DFT results

Q: What does r²SCAN give for AlAs in F-43m (stretched along [111] with all other stress components relaxed to a constant 2 GPa hydrostatic tension, stress and strain in excess of their hydrostatic values)?
A: The shortest Al–As bond length at peak stress among bonds present in the unstrained crystal is 2.5 Å and the largest separation of initially neighbouring aluminum and arsenic atoms at the highest stress reached is 2.85 Å.